Simulation summary

Task: estimate the r2SCAN result for Cs4(CN)Br3 in R3m, rhombohedral.
Answer: magnetic moment 0.00 μB/atom